According to SCAN, FeRuSi4 (P4/mmm) (1 + 1 superlattice) has a formation enthalpy of -0.34 eV/atom. At the MACE-MPA-0 (machine-learned potential) level, ZrNbVMn (P4/mmm) (1 + 1 superlattice) shows a formation enthalpy of 0.02 eV/atom. According to DFT (r2SCAN), TaMo3 (Immm) has a formation enthalpy of -0.13 eV/atom. According to hybrid DFT (HSE06), tetragonal ZnMgBa₂N (#123) has a formation enthalpy of -0.21 eV/atom. At the OFR2 level, HgBiAs (R3m) (remark: doubtful: it includes the strain energy of another functional's geometry) shows a formation enthalpy of 0.07 eV/atom. According to DFT (r2SCAN), Y6AsPTe4 (P2/m) (1 + 1 superlattice) has a formation enthalpy of -1.70 eV/atom. At the DFT (LDA) level, a 2D form of In₂O (remark: doubtful: it includes the strain energy of another functional's geometry) shows a formation enthalpy of -0.74 eV/atom. According to rev-vdW-DF2, orthorhombic VHfW₂S₈ (#28) (superlattice period 2 + 2) has a formation enthalpy of -1.04 eV/atom. At the DFT (r2SCAN) level, monoclinic HfCs₂F₄Br₂ (#12) shows a formation enthalpy of -3.17 eV/atom. According to DFT-PBEsol, tetragonal AlGa₃Ba (#107) has a formation enthalpy of -0.41 eV/atom. According to MS0, orthorhombic Zn₂Mg₂S₂SeTe (#25) (superlattice period 1 + 1) has a formation enthalpy of -1.00 eV/atom. At the hybrid DFT (HSE06) level, InGaV2O8 (P2) (1 + 1 superlattice) shows a formation enthalpy of -2.10 eV/atom. At the DFT-PBEsol level, rhombohedral Hg₂Pb₂S₃Se (#160) shows a formation enthalpy of -0.29 eV/atom. At the DFT (r2SCAN) level, hexagonal MnCsBr₃ (#194) (remark: not the ground state) shows a formation enthalpy of -1.74 eV/atom. At the DFT-PBEsol level, Zn4Ga2MgAl (C2/m) (1 + 1 superlattice) shows a formation enthalpy of 0.01 eV/atom. According to OFR2, rhombohedral Au₂Cr₃V₃ (#155) (superlattice period 1 + 1) (remark: doubtful: it includes the strain energy of another functional's geometry) has a formation enthalpy of 0.08 eV/atom. According to DFT-PBEsol, trigonal SnInAu₂Ag₄ (#156) (superlattice period 2 + 2) has a formation enthalpy of 0.02 eV/atom. According to DFT (r2SCAN), WMoRuRh (P4/mmm) (2 + 2 superlattice) has a formation enthalpy of -0.04 eV/atom. At the hybrid DFT (HSE06) level, Ba2BiSbO6 (C2/m) (1 + 1 superlattice) shows a formation enthalpy of -2.10 eV/atom. At the BEEF-vdW level, orthorhombic Sc₃LaAs₂P₂ (#35) (superlattice period 2 + 2) (remark: doubtful: it includes the strain energy of another functional's geometry) shows a formation enthalpy of -1.39 eV/atom. At the optB86b-vdW level, hexagonal HfTe₂ (#186) (remark: doubtful: it includes the strain energy of another functional's geometry) shows a formation enthalpy of -0.81 eV/atom. According to AM05, rhombohedral CdMgGe₂P₄ (#160) (superlattice period 1 + 1) (remark: doubtful: it includes the strain energy of another functional's geometry) has a formation enthalpy of -0.02 eV/atom. According to DFT (LDA), orthorhombic Au₂SrBaP₂ (#25) (superlattice period 2 + 2) (remark: doubtful: it includes the strain energy of another functional's geometry) has a formation enthalpy of -0.85 eV/atom. According to PET-OMat-S (machine-learned potential), monoclinic CdZnCa₂P₂ (#10) (superlattice period 2 + 2) has a formation enthalpy of -0.72 eV/atom.